Simulation summary

formula	symmetry	case	method	result
Ruddlesden-Popper strontium orthostannate	I4/mmm	(001)-plane biaxial strain: -1.5%	rigid-ion Morse (force field)	strain energy per atom 5.142 meV atom⁻¹; average in-plane normal stress (+ tensile, − compressive) -3.789 GPa
ordered GaSe0.75S0.25	-	sheet, in-plane εxx = εyy = +0.5%	HSEsol	theoretical band gap 3.0 eV
Zn2STe	P3m1	-	Stillinger-Weber (force field)	lowest zone-centre optic mode frequency (negative when imaginary) 84.87 cm⁻¹
MgCuO2	Amm2	-	r2SCAN+rVV10	density of states within about 0.4 eV of the Fermi energy 0.283 states/eV per atom